Computed values

crystal  symmetry  case  theory  remark  result
amorphous Ga-Zn oxide (Ga:Zn = 5:1)  -  Ga atom (bonded to 5 O; 3.51 Å from the defect) at an O vacancy holding one H (charge +1; as H on metal; the missing O was bonded to 3 Ga; nearest metals Ga at 1.8 Å, Ga at 2.2 Å, Ga at 2.4 Å, Ga at 3.3 Å and Ga at 3.5 Å)  LAK on r2SCAN geometries  such values missed their lab check; a learned potential made the glass; the sign means little, as η is near 1  ⁷¹Ga quadrupolar coupling constant C_Q -8.4 MHz
amorphous Si3N4  -  reaction Si-N + H2S → Si-SH + H-N of one molecule with one Si-N bond, at one 1.82 Å bond picked for a low transition state, with the attacked Si bonded to 4 N, and the leaving N to 3 Si at angles of 90° and 134° to the bond  PBE0-D3(BJ) on r2SCAN+rVV10 geometries  not checked against measurements; a learned potential made the glass; other bonds change too; the molecule is no longer intact at the start  energy of the molecular precursor state relative to the gas-phase molecule plus the empty glass 2.40 eV
Cl in place of one Zr atom 1.1 Å below the Si-terminated ZrSi2(021) surface  -  axes c < a < b, Cl relaxes off the site  rev-vdW-DF2  this method missed its lab check on pure metals; metastable, as the impurity lies over 1 eV lower away from the site  substitution energy of Cl for Zr (Cl referenced to gas-phase HCl minus ½ H₂, Zr to solid Zr) 5.53 eV; E_seg (vs. equivalent site 4.6 Å deep, negative when this site is preferred) 0.32 eV
Cl in place of O in the a-SiO₂ stack between W(110) electrodes, with an added 1.8 O/nm²  -  distance to the outermost electrode plane 2.2 Å, interface 1, neighbours: 1 Si, 2 W, sheet density 8.8×10¹³ cm⁻²  r²SCAN  one site in one model; the defect moves or rebonds away from this site  Bader charge transfer from defect to electrode, in electrons gained by the electrode -0.17; d(Cl–W), shortest bond of the Cl atom 2.45 angstrom; Q_Bader(Cl) -0.61 e
AlN(10-10), with one F on each top Al and one H on each top N  -  etch step *AlF + *NH + HCl(g) → *AlF-Cl + *NH-H (HCl splitting its H-Cl bond over AlF and NH), 0.93 nm² cell  transition-state theory on r2SCAN+rVV10  not checked against measurements  log₁₀ of the barrier-crossing rate (s⁻¹ per free site) from the gas phase at 25 °C and 1 Torr -28.3; log₁₀ of the barrier-crossing rate (s⁻¹ per free site) from the gas phase at 250 °C and 1 Torr -15.3; log₁₀ of the barrier-crossing rate (s⁻¹ per free site) from the gas phase at 600 °C and 1 Torr -8.3; decadic logarithm of the barrier-crossing rate constant in s⁻¹ from the adsorbed state at 25 °C -25.7; decadic logarithm of the barrier-crossing rate constant in s⁻¹ from the adsorbed state at 250 °C -10.0; decadic logarithm of the barrier-crossing rate constant in s⁻¹ from the adsorbed state at 600 °C -1.6
BeO  P6₃mc  deformation-type intrinsic stacking fault (I2) on (0001), εzz = +3% (z ∥ plane normal), enthalpy at the corresponding fixed σzz  HSE06 on r2SCAN geometries  not checked against measurements  fault energy per unit area 72.6 mJ/m²
Si0.5Ge0.5(100)-(2×1), with one H on each dimer atom, then modified (H replaced by F: 1.6 per nm²)  -  recoil ejection of SiF from the surface, single 7.469 eV recoil event, entire SiF fragment knocked perpendicularly away from the surface, initially held by 3 Si–Ge bonds with its Si atom 1.53 Å lower than the highest atom, lateral cell area 1.22 nm², 0 K  r2SCAN molecular dynamics  -  potential energy gain after 10.3 fs 1.07 eV; potential energy gain after 20.8 fs 2.86 eV; potential energy gain after 32.8 fs 4.21 eV; potential energy gain after 49.3 fs 4.74 eV; potential energy gain after 65.8 fs 4.96 eV; potential energy gain after 86.8 fs 5.36 eV
amorphous mixed oxide of indium, gallium and zinc in the atomic proportions 3:1:1  -  Zn atom (bonded to 4 O; 2.89 Å from the defect) at interstitial H (charge -1; as H on metal; nearest metals In at 1.9 Å, In at 2.0 Å, In at 2.7 Å, Zn at 2.9 Å and In at 3.2 Å)  HSE06 on r2SCAN geometries  such values missed their lab check; a learned potential made the glass; usually not the lowest form at this charge; includes a lasting rearrangement of the glass  nuclear quadrupole coupling constant C_Q of ⁶⁷Zn 16.5 MHz